We ran r2SCAN+rVV10 on chalcopyrite copper indium disulfide and found that its density is 4.81 g/cm³, its energy above competing phases is -34 meV/atom and its cohesive energy is 3.85 eV/atom. As measured, CuInS2 (I-42d) has a density of 4.75 g/cm³ (chalcopyrite).

We ran DFT-r2SCAN on WBeSr$_2$O$_6$ (Fm$\bar{3}$m) and found that its density is 6.90 g/cm³, its energy above competing phases is 132 meV/atom and its cohesive energy is 6.06 eV/atom.

We ran DFT-r2SCAN on V6MoTc2 (P-3m1) and found that its density is 8.12 g/cm³, its energy above competing phases is 13 meV/atom, its cohesive energy is 5.42 eV/atom and its states at Fermi level is 0.73 per eV per atom.

We ran DFT-r2SCAN on Zr$_{24}$CaNa$_9$N$_{36}$ (P2) and found that its density is 5.23 g/cm³, its energy above competing phases is 35 meV/atom, its cohesive energy is 6.18 eV/atom and its states at Fermi level is 0.22 per eV per atom.

When Ti$_8$In$_2$N$_9$ (R$\bar{3}$m) is calculated with DFT-r2SCAN, the density is 5.84 g/cm³, the energy above competing phases is 46 meV/atom, the cohesive energy is 6.12 eV/atom and the states at Fermi level is 0.34 per eV per atom.

We ran r2SCAN+rVV10 on CrV2Te3 (P6322) and found that its density is 6.52 g/cm³, its energy above competing phases is 32 meV/atom, its cohesive energy is 4.04 eV/atom and its states at Fermi level is 0.17 per eV per atom.

We ran DFT-r2SCAN on ReSi15N32 (R-3) and found that its density is 4.88 g/cm³, its energy above competing phases is 429 meV/atom and its cohesive energy is 5.32 eV/atom.

When GaGeSe (R$\bar{3}$m) is calculated with r2SCAN+rVV10, the density is 5.09 g/cm³ and the cohesive energy is 3.71 eV/atom.

When GeO2 (I4/m) is calculated with DFT-PBEsol, the density is 5.04 g/cm³ and the energy above competing phases is 45 meV/atom. When GeO2 (amorphous) is measured, the density is 3600 kg/m³.

We ran DFT-r2SCAN on Cu$_4$Ge$_3$O$_{12}$As (Pmm2) and found that its density is 4.94 g/cm³, its energy above competing phases is 77 meV/atom and its cohesive energy is 4.45 eV/atom.

When Al$_5$Hg$_2$Zr (Pmma) is calculated with DFT-r2SCAN, the density is 6.74 g/cm³, the energy above competing phases is 111 meV/atom, the cohesive energy is 3.22 eV/atom and the states at Fermi level is 0.39 per eV per atom.

When Ba$_3$Li$_4$Si$_2$N$_6$ (C2/m) is calculated with r2SCAN+rVV10, the density is 4.84 g/cm³, the energy above competing phases is 14 meV/atom and the cohesive energy is 4.46 eV/atom.